{"compound": "Si₅Ge₃Sn₂", "space_group": "R3m", "method": "PBEsol", "volume per atom [Å³ per atom]": 23}